DFT results

According to HSE, SrRuRhP2 (space group I-4m2) has a density of states within about 0.4 eV of the Fermi level of 0.255 states/eV per atom.